DFT results

crystal & space group & system & functional & remark & result \\
\hline
GaAl2BN4 & Pm & - & DFT-PBEsol & - & ΔHf -1.03 eV atom⁻¹ \\
ZrFe6Si6 & Cmmm, no. 65 & uniaxial ε_[1-100] = +2.25%, ε⊥ = 0 & DFT-PBEsol & doubtful & net magnetic moment μ 0.00 μB per atom \\
WTi3Si4 & Pm, no. 6 & - & DFT-PBE & - & a 4.964 Å; unit cell dimension b 3.687 Å; unit-cell parameter c 6.421 Å; ρ_calc 6.215 g/cm3; nearest-neighbor distance averaged over all atoms 2.477 Å; lattice parameter β (conventional cell) 90.65 degrees \\
Pb2AlTaO6 & P4/mmm, no. 123 & - & LAK & doubtful & me* 0.47 m0 \\